First-principles data

With ωB97M-V//ωB97X-D3(BJ), we obtain for the vapor-phase ligand metathesis of PtCl₂(CO)₂ with In(CH₃)₃ giving Pt(CH₃)Cl(CO)₂ and In(CH₃)₂Cl (remark: not checked against measurements) a reaction enthalpy at 298 K of -99.2 kJ/mol, a Gibbs energy of reaction at 100 °C and 1 bar of -99.0 kJ/mol, a Gibbs energy of reaction at 200 °C and 1 bar of -99.0 kJ/mol, a Gibbs energy of reaction at 300 °C and 1 bar of -99.0 kJ/mol and a Gibbs energy of reaction at 400 °C and 1 bar of -98.9 kJ/mol.

Calculations on the gas-phase protolysis Pt(MeCp)(CH3)3 + PH3 → Pt(CH3)3(PH2) + MeCpH (MeCpH: 1-methylcyclopentadiene) with r²SCAN-D4//ωB97X-D3(BJ) (remark: the same calculation in ωB97M-V missed its lab check on transition metals' reaction enthalpies; a species has a lower, rearranged form) yield a reaction enthalpy at 298 K of 107.9 kJ/mol.

Calculations on the gas-phase oxidative addition Rh(EtCp)(CO) + HI → RhH(EtCp)I(CO) with PBE0-D3(BJ)//ωB97X-D3(BJ) (remark: the same calculation in ωB97M-V missed its lab check on transition metals' reaction enthalpies) yield a reaction enthalpy at 298 K of -221.6 kJ/mol.

With PW6B95-D3(BJ)//ωB97X-D3(BJ), we obtain for the gas-phase protolysis BCl3 + CH3C(O)OH → BCl2OC(CH3)(O) + HCl a reaction enthalpy at 298 K of -16.3 kJ/mol.

With PBE0-D3(BJ)//ωB97X-D3(BJ), we obtain for the gas-phase abstraction Ru(C2H5)Cp(CO)2 + Cl → Ru(CH3CH)Cp(CO)2 + HCl (remark: the same calculation in ωB97M-V missed its lab check on transition metals' reaction enthalpies) a reaction enthalpy at 298 K of -34.6 kJ/mol.

With PBE0-D3(BJ)//ωB97X-D3(BJ), we obtain for the reaction of RuCl₃F with HF to form RuCl₂F₂ and HCl in the gas phase (remark: the same calculation in ωB97M-V missed its lab check on transition metals' reaction enthalpies; a ground state's spin is unsure) a reaction enthalpy at 298 K of 37.9 kJ/mol.

Calculations on the gas-phase insertion Mo((CH3)3CN)2Cl2 + SiCl2 → Mo((CH3)3CN)2(SiCl3)Cl with r²SCAN-D4//ωB97X-D3(BJ) (remark: the same calculation in ωB97M-V missed its lab check on transition metals' reaction enthalpies) yield a reaction enthalpy at 298 K of -160.6 kJ/mol.

With PBE0-D3(BJ)//ωB97X-D3(BJ), we obtain for the gas-phase oxygen transfer Ir(hfac)(CO)2 + N2O → IrO(hfac)(CO)2 + N2 (hfac: hexafluoroacetylacetonate) (remark: the same calculation in ωB97M-V missed its lab check on transition metals' reaction enthalpies) a reaction enthalpy at 298 K of 61.4 kJ/mol.